DFT results

Within r2SCAN+rVV10, PbAcClF4 (R3m) is found to have a net magnetic moment of 0.00 μB/atom.
Within r2SCAN+rVV10, ordered Rb0.5K0.5F3 (I422, tetragonal) is found to have a net magnetic moment of 0.00 μB/atom.
Within r2SCAN, InGeO3 (P-31m, trigonal) is found to have a net magnetic moment of 0.00 μB/atom.
Within r2SCAN, AlReO5 (Cc) is found to have a net magnetic moment of 0.00 μB/atom.
GeH3Cl (Cmc21) was studied in rev-vdW-DF2, where its net magnetic moment equals 0.00 μB/atom.
KAlSi2O6 (I41/a) was studied in r2SCAN+rVV10, where its net magnetic moment equals 0.00 μB/atom.
ZrCoSi (Pnma, orthorhombic) was studied in r2SCAN (remark: the magnetic order is undecided), where its net magnetic moment equals 0.27 μB/atom.
Within r2SCAN+rVV10, KNaZn2P2 (Pmma, orthorhombic) is found to have a net magnetic moment of 0.00 μB/atom.
Within r2SCAN+rVV10, SnGe2Cl6 (P-31m, trigonal) is found to have a net magnetic moment of 0.00 μB/atom.
Within PBEsol, SrPtB (P-6m2) is found to have a net magnetic moment of 0.00 μB/atom.
Li3MgPd2Ge2 (R-3m, rhombohedral) was studied in r2SCAN, where its net magnetic moment equals 0.00 μB/atom.
BN (Amm2, orthorhombic) was studied in r2SCAN+D4, where its net magnetic moment equals 0.00 μB/atom.
LaSb2 (Cmcm, orthorhombic) was studied in r2SCAN, where its net magnetic moment equals 0.00 μB/atom.
Within r2SCAN+D4, Hg4ZrCl5 (Cmmm, orthorhombic) is found to have a net magnetic moment of 0.00 μB/atom.
Ti2Fe3Sn (P-3m1) was studied in r2SCAN, where its net magnetic moment equals 0.75 μB/atom.
Within r2SCAN+rVV10, GaAsBr (R-3m, rhombohedral) is found to have a net magnetic moment of 0.00 μB/atom.
CaCdGe2O6 (R3, rhombohedral) was studied in HSE06, where its net magnetic moment equals 0.00 μB/atom.
Within r2SCAN, Tl4CaF6 (R-3c) is found to have a net magnetic moment of 0.00 μB/atom.
PbLaAlTiO6 (R3, rhombohedral) was studied in r2SCAN, where its net magnetic moment equals 0.00 μB/atom.
Within HSE06, cubic perovskite PbGeO3 is found to have a net magnetic moment of 0.00 μB/atom.
Within r2SCAN+rVV10, TiAuAl (P63/mmc) is found to have a net magnetic moment of 0.00 μB/atom.
Within r2SCAN+rVV10, MgWO4 (P21212, orthorhombic) is found to have a net magnetic moment of 0.00 μB/atom.
LiIn (Pm-3m) was studied in PBEsol, where its net magnetic moment equals 0.00 μB/atom.
Within PBE, BaPt4Ge12 (Im-3, cubic) is found to have a net magnetic moment of 0.00 μB/atom.
Within r2SCAN, KCd6(P3O10)(P2O7)2 (P21/m) is found to have a net magnetic moment of 0.00 μB/atom.
Within PBEsol, Au2Sb4Te3 (P-3m1, trigonal) is found to have a net magnetic moment of 0.00 μB/atom.
KAlF4 (Cmcm, orthorhombic) was studied in r2SCAN, where its net magnetic moment equals 0.00 μB/atom.
Within r2SCAN, Ta2ReB2 (P4/mbm) is found to have a net magnetic moment of 0.00 μB/atom.
BaI2 (Pmn21, orthorhombic) was studied in r2SCAN, where its net magnetic moment equals 0.00 μB/atom.
ThAu2Al2 (P4/nmm) was studied in r2SCAN, where its net magnetic moment equals 0.00 μB/atom.
Within r2SCAN, Fe2Si (P-3m1, trigonal) is found to have a net magnetic moment of 0.00 μB/atom.
Within optB86b-vdW, Hg3PoF6 (P1, triclinic) is found to have a net magnetic moment of 0.00 μB/atom.